First-principles data

| compound | theory | remark | Ea relative to separately adsorbed reactants [eV] |
|---|---|---|---|
| CH2C(O)CHCO* + O* → CHC(O)CHCO* + OH* on Ru(10-11) | optB88-vdW//rev-vdW-DF2 | the same calculation in rev-vdW-DF2 missed its lab check | 1.74 |
| CH3OH* + Br* → CH3O* + HBr* on Mo(321) | r2SCAN+rVV10//rev-vdW-DF2 | the same calculation in rev-vdW-DF2 missed its lab check | 1.27 |